Q: What does r2SCAN give for Ba3EuNb2O9 (P-3m1, trigonal)?
A: The magnetization M is 0.47 μB per atom.

Q: What does r2SCAN give for NaMgRuCl6 (P-31c, trigonal)?
A: The magnetization M is 0.00 μB per atom.

Task: estimate the r2SCAN result for Ba2CrH6 (Fm-3m, cubic).
Answer: magnetization M 0.35 μB per atom

Task: estimate the r2SCAN+U result for SrCrF5 (P21/c, monoclinic).
Answer: magnetization M 0.00 μB per atom